VReS4 (vanadium rhenium sulfide), sheet, under an in-plane biaxial strain of +2%; r2SCAN meta-GGA; hole effective mass (harmonic mean over directions) 1.768 m0; strain energy per atom 11.26 meV atom⁻¹; mean in-plane stress (σxx + σyy)/2 (negative in compression) 3.173 N/m